compound  space group  functional  remark  result  measured
ordered Mg<sub>0.75</sub>Cd<sub>0.25</sub>S  P-43m, #215  HSE06  -  computed minimum vertical gap between the valence and conduction bands 3.79 eV; computed E<sub>gap</sub> with SO coupling 3.76 eV  -
TmBi<sub>2</sub>O<sub>4</sub>Br  P4/mmm, #123  HSE06  4f levels left out  computed minimum vertical gap between the valence and conduction bands 2.85 eV; computed E<sub>gap</sub> with SO coupling 2.19 eV  -
LiCuIn<sub>2</sub>Te<sub>4</sub>  I-4, #82  HSE06  -  computed minimum vertical gap between the valence and conduction bands 1.58 eV; computed E<sub>gap</sub> with SO coupling 1.31 eV  -
ScV<sub>3</sub>O<sub>9</sub>  C2/c, #15  HSE06  -  computed minimum vertical gap between the valence and conduction bands 4.14 eV  -
SrCo2F6  P-31m  HSE06  -  computed minimum vertical gap between the valence and conduction bands 5.07 eV; computed E<sub>gap</sub> with SO coupling 5.05 eV  -
ScSb<sub>15</sub>O<sub>24</sub>  Pm, #6  HSE06  -  computed minimum vertical gap between the valence and conduction bands 3.37 eV  -
La2SnO5  Pnma  HSE06  -  computed minimum vertical gap between the valence and conduction bands 4.43 eV  -
Cd2SiO4  Pnma  HSE06  -  computed minimum vertical gap between the valence and conduction bands 3.42 eV; computed E<sub>gap</sub> with SO coupling 3.42 eV  -
Ni<sub>5</sub>ZrO<sub>4</sub>(BO<sub>3</sub>)<sub>2</sub>  Pmc2<sub>1</sub>, #26  HSE06  -  computed minimum vertical gap between the valence and conduction bands 2.77 eV  -
Al<sub>6</sub>C<sub>3</sub>N<sub>2</sub>  R-3m, #166  r²SCANh  -  computed minimum vertical gap between the valence and conduction bands 1.33 eV; ρ 3.06 g/cc; ΔE vs. competing phases 105 meV/atom  density 3.04 g/cm³
Ga2SiTe  I-42d  HSE06  -  computed minimum vertical gap between the valence and conduction bands 1.55 eV; computed E<sub>gap</sub> with SO coupling 1.26 eV  -
RhBO3  R-3c  HSE06  -  computed minimum vertical gap between the valence and conduction bands 3.28 eV; ρ 6.03 g/cc; ΔE vs. competing phases -57 meV/atom  -
hexagonal BaHfSi3O9  P-6c2  HSE06  -  computed minimum vertical gap between the valence and conduction bands 6.67 eV; computed E<sub>gap</sub> with SO coupling 6.48 eV  -
Zn2GeSe4  I-42m  HSE06  -  computed minimum vertical gap between the valence and conduction bands 2.54 eV  -
HfSn<sub>2</sub>O<sub>6</sub>  Pnnm, #58  r²SCAN  -  computed minimum vertical gap between the valence and conduction bands 2.64 eV  -
Cd<sub>2</sub>BeO<sub>3</sub>  Cmc2<sub>1</sub>, #36  HSE06  -  computed minimum vertical gap between the valence and conduction bands 2.41 eV; ρ 6.47 g/cc; ΔE vs. competing phases 60 meV/atom  -
CuCdAsO4  Cmcm  HSE06  -  computed minimum vertical gap between the valence and conduction bands 1.87 eV; computed E<sub>gap</sub> with SO coupling 1.12 eV  -
PbSnTeSe  R3m, #160  HSE06+D3  -  computed minimum vertical gap between the valence and conduction bands 0.34 eV; computed E<sub>gap</sub> with SO coupling 0.12 eV; ρ 7.61 g/cc; ΔE vs. competing phases 29 meV/atom  -
Cu<sub>2</sub>VO<sub>5</sub>  P2<sub>1</sub>/c, #14  r²SCAN+U+rVV10  -  computed minimum vertical gap between the valence and conduction bands 0.89 eV  -
BaNb<sub>4</sub>O<sub>11</sub>  P6<sub>3</sub>22, #182  HSE06  -  computed minimum vertical gap between the valence and conduction bands 4.31 eV  -
KPrF4  Pnma  HSE06  4f levels left out  computed minimum vertical gap between the valence and conduction bands 9.58 eV  -
K<sub>2</sub>In<sub>2</sub>Sb<sub>3</sub>  P2<sub>1</sub>/c, #14  HSE06  -  computed minimum vertical gap between the valence and conduction bands 1.50 eV  -
Ag<sub>2</sub>CdGeSe<sub>3</sub>S  Cm, #8  HSE06+D3  -  computed minimum vertical gap between the valence and conduction bands 1.12 eV; computed E<sub>gap</sub> with SO coupling 1.07 eV; ρ 5.67 g/cc; ΔE vs. competing phases 20 meV/atom  -
2H-AuAlO<sub>2</sub>  P6<sub>3</sub>/mmc, #194  HSE06  -  computed minimum vertical gap between the valence and conduction bands 2.59 eV; computed E<sub>gap</sub> with SO coupling 1.73 eV  -